Computed values

| Crystal | Symmetry | Case | Functional | Remark | Result |
|---|---|---|---|---|---|
| orthorhombic HgCu₂SiS₄ | #31 | Hf on the Hg site, 1/4 substitution | DFT-LDA | doubtful: it includes the strain energy of another functional's geometry | ΔE_sub -0.78 eV |
| rhombohedral HgCd₅Se₆ | #146 | P on the Se site (site 3 of 4), 1/12 substitution | r²SCAN | - | unit-cell edge length a 7.467 Å; unit-cell edge length c 21.37 Å; average bond length at the dopant site (4 nearest neighbors) 2.508 Å; relative change in volume per atom -1.108 % |